an O vacancy near the interface of amorphous Al2O3 on amorphous In3GaZn2O8 (0.4 Å into the amorphous Al2O3 from interface 2) was studied in TASK (remark: one site in one model; a metastable level in HSE06; includes a wider rearrangement of the stack; the same calculation in HSE06 missed its lab check), where its (+1/0) charge transition level above the a-In3GaZn2O8 VBM equals 1.45 eV.
an O vacancy with added S near the interface of amorphous HfO2 on amorphous In3GaZn2O8 (0.1 Å into the amorphous HfO2 from interface 1) was studied in r²SCAN (remark: one site in one model; the glass itself may hold the carrier; includes a wider rearrangement of the stack; the same calculation in HSE06 missed its lab check), where its (+4/+2) charge transition level above the a-In3GaZn2O8 VBM equals 0.57 eV and its (+2/0) charge transition level above the a-In3GaZn2O8 VBM equals 0.69 eV.